GGA-PBE gives orthorhombic SrBaO$_{4}$ (No. 59) (2 + 2 superlattice) an electron band mass of 0.61 m₀.

GGA-PBE gives tetragonal Mg$_{4}$SiGe (No. 129) (2 + 2 superlattice) (remark: doubtful: the gap is so narrow that the bands may be inverted) an electron band mass of 0.22 m₀.

r²SCAN gives tetragonal Ti$_{2}$SrBaO$_{6}$ (No. 123) (1 + 1 superlattice) an electron band mass of 0.62 m₀.

vdW-DF-cx predicts that Zn3SSeTe (Cm) has an electron band mass of 0.11 m₀.

GGA-PBEsol gives cubic NiTiSi (No. 216) an electron band mass of 0.84 m₀.

GGA-PBEsol gives Pb4TeSSe2 (P21/m) (2 + 2 superlattice) (remark: doubtful: the gap is so narrow that the bands may be inverted) an electron band mass of 0.11 m₀.

SCAN gives rhombohedral K$_{2}$SeBr$_{3}$Cl$_{3}$ (No. 166) (2 + 2 superlattice) (remark: doubtful) an electron band mass of 0.47 m₀.

GGA-PBEsol predicts that trigonal Sn$_{2}$SiGeC$_{4}$ (No. 156) (2 + 2 superlattice) has an electron band mass of 0.34 m₀.